Calculated properties

ordered Ge₀.₅Si₀.₅O₂ (C222₁, No. 20), neutral missing oxygen atom (site 1 of 2), 24-atom cell, μi = μi(pure element) / r2SCAN / formation energy E_f 4.2 eV